Calculated properties

[harmonic transition-state theory on rev-vdW-DF2] the reaction Mo(C6H6)2* → Mo(cyclo[CCHCHCHCHCH])(C6H6)* + H* on Mo(110) precovered with 9.1 CO per nm², 1.75 nm² cell (remark: this method missed its lab check on clean surfaces' barriers; the program warned about an electronic state; the barrier may be too low, as DFT didn't follow the whole path; DFT didn't follow the whole path; may be too fast, as any rise to the separated fragments isn't counted): log10(k_1/s⁻¹), forward step, T = 200 °C = 5.0, log10(k_1/s⁻¹), forward step, T = 300 °C = 6.3, log10(k_1/s⁻¹), forward step, T = 400 °C = 7.3
[harmonic transition-state theory on rev-vdW-DF2] reaction Ru(Me-amd)2(CO)2* → Ru(CH3NC(CH3)NCH2)(Me-amd)(CO)2* + H* on Ru(0001) precovered with 10.1 H per nm², 1.59 nm² cell, Me-amd: N,N'-dimethylacetamidinate (remark: this method missed its lab check on clean surfaces' barriers; a stray imaginary mode, so a lower structure may lie near; the search may have missed a lower arrangement of the layer; may be too fast, as any rise to the separated fragments isn't counted): log10(k_1/s⁻¹), forward step, T = 200 °C = 8.5, log10(k_1/s⁻¹), forward step, T = 300 °C = 9.4, log10(k_1/s⁻¹), forward step, T = 400 °C = 10.1
[harmonic transition-state theory on r2SCAN+rVV10//rev-vdW-DF2] reaction IrCp(CO)2* + O* → IrCp(CO)* + CO2* on Ir(111) precovered with 7.4 O per nm², supercell area of 1.61 nm² (remark: the same calculation in rev-vdW-DF2 missed its lab check on clean surfaces' barriers; the barrier may be far too high, as the path may not begin at the reactant's lowest pose; may be too fast, as any rise to the separated fragments isn't counted): log10(k_f/s⁻¹) at 200 °C, per site at unit coverages = 0.0, log10(k_f/s⁻¹) at 300 °C, per site at unit coverages = 2.3, log10(k_f/s⁻¹) at 400 °C, per site at unit coverages = 3.9
[harmonic transition-state theory on RPBE//rev-vdW-DF2] elementary step CHCHCCHO* + * → CHCHCCO* + H* on Rh(100): log10(k_1/s⁻¹), forward step, T = 200 °C = 9.3, log10(k_1/s⁻¹), forward step, T = 300 °C = 10.0, log10(k_1/s⁻¹), forward step, T = 400 °C = 10.6, log₁₀(k_−1/s⁻¹), reverse step, per site with θ = 1 for each reacting adsorbate, T = 300 °C = 7.5
[harmonic transition-state theory on r2SCAN+rVV10//rev-vdW-DF2] RuCl(CO)3* + AlH3Cl* -> RuHCl(CO)3* + AlH2Cl* on Al/Ru-terminated RuAl (110) (remark: the same calculation in rev-vdW-DF2 missed its lab check on barriers; the slab's lower magnetic state isn't used; further bonds break past the saddle): log10(k_f/s⁻¹) at 200 °C, per site at unit coverages = 3.7, log10(k_f/s⁻¹) at 300 °C, per site at unit coverages = 5.6, log10(k_f/s⁻¹) at 400 °C, per site at unit coverages = 6.8, log₁₀(k_−1/s⁻¹), reverse step, per site with θ = 1 for each reacting adsorbate, T = 300 °C = 1.1